Computed values

the intermediate in the aqueous cleavage of the Ga-O bond of Ga(OH)2(H2O)-OGa(OH)2(H2O) (a cluster model of Ga2O3) by acetic acid, 3 further explicit waters, etchant at 1 mol/L, a path on which the metal first binds the new group; at this point: with the bond whole and a new group other than water on the metal | ωB97M-V/SMD//B3LYP-D4 | Ga–O(leaving group) Wiberg bond index: 0.45
intermediate in the aqueous cleavage of the Ga-O bond of Ga(OH)2(H2O)-OIn(OH)2(H2O) (a cluster model of an oxide of In, Ga, Zn or Sn, such as IGZO or ITO) by F⁻, 3 further explicit waters, etchant at 1 mol/L, a path on which the metal first binds the new group; at this point: with the bond whole and a new group other than water on the metal | ωB97M-V/SMD//B3LYP-D4 | Ga–O(leaving group) Wiberg bond index: 0.40